Simulation summary

ScGe2TaO8 (I-4m2), (100)-oriented surface, O termination above O and ScGe2TaO4, from the bulk band edges | DFT (r2SCAN) | ionization potential: 8.06 eV
BaSr2TiO5 (Immm), (100)-oriented surface, BaSr2TiO5 termination above BaSr2TiO5, from the bulk band edges | DFT (r2SCAN) | ionization potential: 3.97 eV
YWN3 (Ama2), (010)-oriented surface, N termination above W, from the bulk band edges | hybrid DFT (HSE06) | ionization potential: 6.24 eV
KBiP2S6 (P21), (100) surface, ending in S over S, from the bulk band edges | hybrid DFT (HSE06) | ionization potential: 6.54 eV
NbIrS4 (Pmn2_1), (013)-oriented surface, S termination above S, NbS (out of Nb2S), half a plane of S, S, IrS (out of IrS2), Nb, S and Ir2S2, from the bulk band edges | r²SCAN+rVV10 | ionization potential: 5.88 eV
Y3NbO7 (P-1), (210) surface, ending in 2 O over O, O, 2 O and O, from the bulk band edges | DFT (r2SCAN) | ionization potential: 6.51 eV
BaAl4S7 (Pmn21), (010) surface, ending in Ba (out of BaS3) over 3 S (out of BaS3) and 2 Al, from the bulk band edges | hybrid DFT (HSE06) | ionization potential: 4.90 eV
CsYMo2O8 (P2/c), (10-1)-oriented surface, half a plane of O termination above O, from the bulk band edges | DFT (r2SCAN) | ionization potential: 7.72 eV
Y2ScCrS6 (P21/c), (10-1) surface, ending in S over S and S, from the bulk band edges | DFT (r2SCAN) | ionization potential: 5.92 eV
BaYZn3GaO7 (P6_3mc), (10-10)-oriented surface, half a plane of O termination above BaYZn, from the bulk band edges | DFT (r2SCAN) | ionization potential: 5.51 eV
C20H26CoF8N4O10 (P-1), (001)-oriented surface, half a plane of H termination above 2 H (out of FH2), CH (out of CFH) and H, from the bulk band edges | r²SCAN+rVV10 | ionization potential: 4.53 eV
C24H28B2CaN16O2 (P-1), (011) surface, ending in H (out of C2H2N) over CHN (out of C3H3N), half a plane of C2N2, C2H2 (out of C3H3N), H, H, C2H2, C2HN (out of C2H2N) and N, from the bulk band edges | hybrid DFT (HSE06) | ionization potential: 7.02 eV
rock salt cadmium sulfide (Fm-3m), (100)-oriented surface, CdS termination above CdS, from the bulk band edges | hybrid DFT (HSE06) | ionization potential: 5.78 eV [measured: CdS (P63mc): ionisation energy 7.21 eV]
CaMnSn (P4/nmm), (001) surface, ending in Ca over Sn, from the bulk band edges | DFT (r2SCAN) | ionization potential: 2.64 eV
TiGeVO6 (P4_2nm), (110)-oriented surface, 3 O termination above Ti2Ge2V2O6, from the bulk band edges | r²SCAN+U | ionization potential: 6.96 eV
schafarzikite-type NiSb2O4, (210)-oriented surface, 2 O (out of Ni2Sb2O4) termination above Sb (out of SbO2), Sb (out of SbO2), O, O (out of SbO2), Ni2SbO2 (out of Ni2Sb2O4) and SbO2, from the bulk band edges | hybrid DFT (HSE06) | ionization potential: 7.00 eV